Q: What does harmonic transition-state theory on RPBE//rev-vdW-DF2 give for scission of a ring bond in cyclo[CCHCHCHCHCH]*, yielding CHCHCHCHCCH*, on Mo(111)?
A: The log₁₀ of the forward rate constant k<sub>f</sub> (s⁻¹) at 200 °C is 7.3, the log₁₀ of the forward rate constant k<sub>f</sub> (s⁻¹) at 300 °C is 8.3, the log₁₀ of the forward rate constant k<sub>f</sub> (s⁻¹) at 400 °C is 9.1 and the log₁₀ of the backward rate constant k<sub>b</sub> (s⁻¹) at 300 °C is 4.2.

Q: What does harmonic transition-state theory on rev-vdW-DF2 give for the CHNH* → CH* + NH* step on the Si-terminated ZrSi<sub>2</sub>(021) slab (bulk axes ordered c < a < b) (remark: this method missed its lab check on barriers)?
A: The log₁₀ of the forward rate constant k<sub>f</sub> (s⁻¹) at 200 °C is 5.4, the log₁₀ of the forward rate constant k<sub>f</sub> (s⁻¹) at 300 °C is 6.7, the log₁₀ of the forward rate constant k<sub>f</sub> (s⁻¹) at 400 °C is 7.6 and the log10(k<sub>rev</sub>/s⁻¹) at 300 °C, per site at unit coverages is -4.9.

Task: estimate the harmonic transition-state theory on r2SCAN+rVV10//rev-vdW-DF2 result for CH<sub>3</sub>C(O)CHC(CH<sub>2</sub>)O(a) → CH<sub>2</sub>C(O)CHC(CH<sub>2</sub>)O(a) + H(a) on the Rh(111) facet (remark: the same calculation in rev-vdW-DF2 missed its lab check on barriers; the slab's lower magnetic state isn't used).
Answer: log₁₀ of the forward rate constant k<sub>f</sub> (s⁻¹) at 200 °C 11.3, log₁₀ of the forward rate constant k<sub>f</sub> (s⁻¹) at 300 °C 11.5, log₁₀ of the forward rate constant k<sub>f</sub> (s⁻¹) at 400 °C 11.6 and log10(k<sub>rev</sub>/s⁻¹) at 300 °C, per site at unit coverages 7.1

Q: What does harmonic transition-state theory on optB88-vdW//rev-vdW-DF2 give for the reaction Ru(C2H5)Cp(CO)* → Ru(C2H5)(Cp)* + CO* on Ru(10-11) (remark: the same calculation in rev-vdW-DF2 missed its lab check on barriers; a bond is so stretched that an adsorbate may be little more than its pieces; the barrier may be far too high, as the path may not begin at the reactant's lowest pose; the path may not begin at the reactant's pose)?
A: The log₁₀ of the forward rate constant k<sub>f</sub> (s⁻¹) at 200 °C is 4.5, the log₁₀ of the forward rate constant k<sub>f</sub> (s⁻¹) at 300 °C is 5.9 and the log₁₀ of the forward rate constant k<sub>f</sub> (s⁻¹) at 400 °C is 6.8.

Q: What does harmonic transition-state theory on r2SCAN+rVV10//rev-vdW-DF2 give for cyclo[CH(SiI<sub>3</sub>)CHCHCHCH]* → cyclo[CH(SiI<sub>2</sub>)CHCHCHCH]* + I* on δ-Ni<sub>2</sub>Si(100) with Ni termination, lattice axes ordered b < a < c (remark: the same calculation in rev-vdW-DF2 missed its lab check on barriers)?
A: The log₁₀ of the forward rate constant k<sub>f</sub> (s⁻¹) at 200 °C is 11.6, the log₁₀ of the forward rate constant k<sub>f</sub> (s⁻¹) at 300 °C is 11.8, the log₁₀ of the forward rate constant k<sub>f</sub> (s⁻¹) at 400 °C is 11.9, the log10(k<sub>rev</sub>/s⁻¹) at 300 °C, per site at unit coverages is -11.1 and the log10 of the fraction of gas-phase collisions with the surface that lead to reaction at 300 °C is 0.0.

Q: What does harmonic transition-state theory on RPBE//rev-vdW-DF2 give for CCCC(a) → CCC(a) + C(a) on IrSi(011) (Si termination, b < a < c) (remark: the barrier may be too low, as DFT didn't follow the whole path)?
A: The log₁₀ of the forward rate constant k<sub>f</sub> (s⁻¹) at 200 °C is -6.6, the log₁₀ of the forward rate constant k<sub>f</sub> (s⁻¹) at 300 °C is -3.3, the log₁₀ of the forward rate constant k<sub>f</sub> (s⁻¹) at 400 °C is -1.0 and the log10(k<sub>rev</sub>/s⁻¹) at 300 °C, per site at unit coverages is 7.0.

Q: What does harmonic transition-state theory on rev-vdW-DF2 give for CH<sub>3</sub>C(CH<sub>3</sub>)N(ads) → CH<sub>3</sub>C(CH<sub>2</sub>)N(ads) + H(ads) on hexagonal MoSi<sub>2</sub>(10-11) (Si termination) (remark: this method missed its lab check on barriers)?
A: The log₁₀ of the forward rate constant k<sub>f</sub> (s⁻¹) at 200 °C is 0.9, the log₁₀ of the forward rate constant k<sub>f</sub> (s⁻¹) at 300 °C is 2.9, the log₁₀ of the forward rate constant k<sub>f</sub> (s⁻¹) at 400 °C is 4.3 and the log10(k<sub>rev</sub>/s⁻¹) at 300 °C, per site at unit coverages is 3.9.

Task: estimate the harmonic transition-state theory on r2SCAN+rVV10//rev-vdW-DF2 result for the reaction SiCl2CH3* → CH3* + SiCl2* on Si-terminated Mo3Si(110) (remark: the same calculation in rev-vdW-DF2 missed its lab check on barriers).
Answer: log₁₀ of the forward rate constant k<sub>f</sub> (s⁻¹) at 200 °C 1.1, log₁₀ of the forward rate constant k<sub>f</sub> (s⁻¹) at 300 °C 3.1, log₁₀ of the forward rate constant k<sub>f</sub> (s⁻¹) at 400 °C 4.5 and log10(k<sub>rev</sub>/s⁻¹) at 300 °C, per site at unit coverages 4.6

Q: What does harmonic transition-state theory on r2SCAN+rVV10//rev-vdW-DF2 give for the reaction CH3C(CH2)N* → CH2C(CH2)N* + H* on Si-terminated NiSi2(111) (remark: the same calculation in rev-vdW-DF2 missed its lab check on barriers)?
A: The log₁₀ of the forward rate constant k<sub>f</sub> (s⁻¹) at 200 °C is 2.8, the log₁₀ of the forward rate constant k<sub>f</sub> (s⁻¹) at 300 °C is 4.5, the log₁₀ of the forward rate constant k<sub>f</sub> (s⁻¹) at 400 °C is 5.7 and the log10(k<sub>rev</sub>/s⁻¹) at 300 °C, per site at unit coverages is 3.4.

Q: What does harmonic transition-state theory on rev-vdW-DF2 give for the reaction TiCpCl3* + SiI3* → TiCpCl2* + SiClI3* on Si-terminated C54-TiSi2(111) (remark: this method missed its lab check on barriers; DFT didn't follow the whole path; further bonds break past the saddle)?
A: The log10(k<sub>f</sub>/s⁻¹) at 200 °C, per site at unit coverages is 3.3, the log10(k<sub>f</sub>/s⁻¹) at 300 °C, per site at unit coverages is 4.7, the log10(k<sub>f</sub>/s⁻¹) at 400 °C, per site at unit coverages is 5.7 and the log10(k<sub>rev</sub>/s⁻¹) at 300 °C, per site at unit coverages is 11.3.

Task: estimate the harmonic transition-state theory on optB88-vdW//rev-vdW-DF2 result for SiHCl(a) → SiCl(a) + H(a) on the Ir(111) facet (remark: the same calculation in rev-vdW-DF2 missed its lab check on barriers; the saddle is mainly another motion than the bond's breaking).
Answer: log₁₀ of the forward rate constant k<sub>f</sub> (s⁻¹) at 200 °C 11.0, log₁₀ of the forward rate constant k<sub>f</sub> (s⁻¹) at 300 °C 11.3, log₁₀ of the forward rate constant k<sub>f</sub> (s⁻¹) at 400 °C 11.5 and log10(k<sub>rev</sub>/s⁻¹) at 300 °C, per site at unit coverages 4.8

Task: estimate the harmonic transition-state theory on RPBE//rev-vdW-DF2 result for the reaction H2* → 2 H* on Al/Ni-terminated NiAl(110) precovered with 12.8 Al per nm² (slab cell with a surface area of 0.94 nm²).
Answer: log₁₀ of the forward rate constant k<sub>f</sub> (s⁻¹) at 200 °C -0.4, log₁₀ of the forward rate constant k<sub>f</sub> (s⁻¹) at 300 °C 1.3, log₁₀ of the forward rate constant k<sub>f</sub> (s⁻¹) at 400 °C 2.5, log10(k<sub>rev</sub>/s⁻¹) at 300 °C, per site at unit coverages 4.7 and log10 of the fraction of gas-phase collisions with the surface that lead to reaction at 300 °C -10.7